Calculations on the reaction RuH2(PF3)2* → RuH2(PF3)* + PF3* on Ru(0001) with rev-vdW-DF2 (remark: an earlier saddle may be higher) yield a dTS(Ru-P), breaking bond of 3.30 Å, a magnitude of the imaginary vibrational wavenumber at the saddle point, slab kept rigid of 26 cm^-1, a net Bader charge of the adsorbate at the transition state of -0.36 e and a zero-point energy contribution to the forward activation barrier of -0.03 eV.